At the B3LYP-D4/C-PCM with no outer waters level, [Zn(CH2N5)(OH)(H2O)3](aq) (distorted trigonal bipyramidal, singlet, ligand bound by 1 ring N; ligand, in any protonation state: 5-aminotetrazolate) shows a bond length d(Zn–N) to the ligand's ring donor atom of 2.037 angstrom, a Zn–O distance to the hydroxido ligand of 1.910 angstrom, a shortest zinc–water bond length of 2.111 angstrom and a longest Zn–O(H2O) bond of 2.258 angstrom.